Calculated properties

- Ir [Fm-3m], Pd on Ir's site at the top of the slip by 1/6[11-2] on (111): r²SCAN palladium Bader net charge at the nearest site to the fault plane 0.04 e, d_min(Pd–X) at the site nearest the fault plane, X = any neighboring atom 2.701 Å, QTAIM charge of Pd at a site remote from the fault 0.05 e, distance between Pd and its closest neighboring atom, far from the fault 2.738 Å, defect relaxation volume away from the fault, in the bulk-like region 0.5 Å^3
- Pd on free-standing 1L h-BN with a V_B under +2% biaxial strain (tensile), at its landing site: r2SCAN+rVV10 Bader charge on the Pd atom 0.81 e, Hirshfeld spin moment of Pd 0.50 Bohr magnetons, M_tot 1 Bohr magnetons, minimum Pd–N distance 1.90 Å